Computed values

Calculations on a (101̄0)-oriented film of MgSc₂SnO₆ (≈9-Å-thick layer, indices in the ordered crystal's lattice basis) with SOGGA yield an E_vac − E_CBM of 3.95 eV.

Calculations on the (110) face of tetragonal Ca₂BiAs [No. 123] (d_slab = 5.0 Å) with r2SCAN+SOC yield an electron work function of 3.60 eV.

With DFT-r2SCAN, we obtain for tetragonal Ba₂RhAgN [No. 123] a N(E) within ~0.4 eV of EF of 0.389 states/eV per atom.

Calculations on orthorhombic Cu₃AsTe₄ [No. 31] with PET-OMat-S (machine-learned potential) yield an incompressibility of 52 GPa.

Calculations on a neutral Sc self-interstitial in tetragonal ScTi₂Al₄ [No. 139] (calculated in a cell of 28 atoms) with DFT-r2SCAN yield a maximum atomic displacement in the host lattice of 1.138 Å.

With SCAN+rVV10, we obtain for a (100)-oriented film of Ca₃Mg₂Al₇ (about 14 Å thick, orientation given in the ordered crystal's axes, with gallium in place of the outermost aluminum) (remark: doubtful: a label or description may not fit the structure that was computed) an electron work function of 3.45 eV.

With DFT-PBEsol, we obtain for Be substituting for Ga in B2 CoGa [Pm-3m] (1 in 16) a N(E) within ~0.4 eV of EF of 0.576 states/eV per atom.

Calculations on the (101) face of tetragonal FeNi₂ [No. 141] (d_slab = 10.3 Å) with MACE-MPA-0 (machine-learned potential) yield a surface formation energy of 2.81 J m-2.

Calculations on the (010) surface of Ba2SeTe [Pmmn] (16.9 Å film) with DFT-r2SCAN yield a calculated smallest direct gap of 2.007 eV.

Calculations on Zr4TaC4 [I4/m] with DFT-PBEsol yield a formation energy from the elements of -0.82 eV atom⁻¹.

With EAM (force field), we obtain for trigonal AgCuAl₄ [No. 156] a Voigt–Reuss–Hill shear modulus of 32.30 GPa, a Hill Young's modulus EH of 87.05 GPa, a C11 of 149.1 GPa, a C12 of 78.18 GPa, a C13 of 68.31 GPa and a C33 of 132.6 GPa.

Calculations on rhombohedral Ga₄AlAsSb₄ [No. 160] with rev-vdW-DF2 (remark: doubtful: it includes the strain energy of another functional's geometry) yield a formation energy from the elements of -0.15 eV atom⁻¹.

Calculations on orthorhombic LaAu [No. 62] with DFT-r2SCAN yield a N(E) within ~0.4 eV of EF of 0.815 states/eV per atom.

Calculations on the (100) face of orthorhombic ordered W₀.₅Mo₀.₅C [No. 44] (d_slab = 4.3 Å) with DFT-PBEsol yield a surface formation energy of 4.01 J m-2.

Calculations on the (100) surface of Sc2Cu2In [P4/mbm] (14.3 Å film) with DFT (LDA) (remark: doubtful: it includes the strain energy of another functional's geometry) yield a surface formation energy of 1.72 J m-2.

Calculations on neutral C on the N site (site 3 of 5) in triclinic Hf₄Ti₂CN₅ [No. 1] (calculated in a cell of 24 atoms) with DFT-r2SCAN yield a N(E) within ~0.4 eV of EF of 0.292 states/eV per atom.

With DFT-r2SCAN, we obtain for the (001) face of orthorhombic LaAgZn₂ [No. 62] (d_slab = 5.1 Å) a mean nearest-neighbour distance of 2.739 Å, a slab thickness between the outermost nuclei of 3.325 Å and a closest atom–atom distance of 2.597 Å.

Calculations on the (110) face of monoclinic Co₇Ga₃ [No. 12] (d_slab = 7.6 Å) with DFT-PBEsol yield a net magnetization of 0.87 Bohr magnetons per atom.

Calculations on a Br dopant on an O site (5-fold site) in orthorhombic dicadmium stannate (Cd₂SnO₄) [No. 55] (doped with 6.25% bromine) with DFT-HSE06 yield a calculated largest Eg near the Fermi energy of 1.463 eV and a calculated energy separation between the highest filled and lowest empty states of 0.000 eV.

With DFT-HSE06, we obtain for CdS [P42/mnm] a calculated electronic band gap of 2.32 eV. Experimentally, CdS (phase not stated) has a band gap of 2.4 eV (bulk crystal).

With HISS, we obtain for a Bi dopant on a Ge site in trigonal Sc₃GeS₂ [No. 164] (1 of 4 replaced) a N(E) within ~0.4 eV of EF of 0.286 states/eV per atom.

Calculations on a two-dimensional structure of monoclinic ThBrCl [No. 11] (1 ML) with r2SCAN+SOC (remark: doubtful: it includes the strain energy of another functional's geometry) yield a formation energy from the elements of -1.90 eV atom⁻¹.

Calculations on the (110) face of tetragonal Zr₅Se₄ [No. 87] (d_slab = 7.3 Å) with r2SCAN+SOC (remark: doubtful: it includes the strain energy of another functional's geometry) yield a surface formation energy of 0.54 J m-2.

With MS-B86bl, we obtain for a Hg dopant on an Al site (8-fold site) in tetragonal MnIr₂Al₃ [No. 123] (1 of 12 replaced) a N(E) within ~0.4 eV of EF of 0.376 states/eV per atom, a spin polarisation of the electronic states near the Fermi level of -15.15 %, a total spin magnetic moment of the cell of 9.674 μB and a highest spin magnetic moment among all atomic sites of 2.530 μB.